rocksalt magnesium oxide, Li-Ga pair (Li_Mg–Ga_Mg), charge +1, spin 1/2, about Cs symmetry, nucleus: Mg with 6 O at 2.00 to 2.22 Å, 2.22 Å from the atom with the most spin
functional: hybrid DFT (HSE06)
remark: HSE06, which gave the structure, may spread the hole too far; the isotropic part lacks core polarization
principal value of A(²⁵Mg) with the lowest magnitude: 5.03 MHz
intermediate-magnitude principal value of the ²⁵Mg hyperfine tensor: 6.91 MHz
²⁵Mg principal hyperfine coupling constant of largest magnitude: 6.91 MHz